* monoclinic zirconium(IV) oxide [No. 14], complex of a substitutional magnesium impurity at the zirconium site and a substitutional tantalum impurity at the zirconium site (Mg_Zr–Ta_Zr): HSE06 (remark: shallow levels aren't counted) most negative thermodynamically stable charge state -2 e
* MnRuSe2 [P-4m2]: r2SCAN+rVV10 nearest-neighbour Mn–Se distance 2.45 Å, nearest-neighbour Ru–Se distance 2.45 Å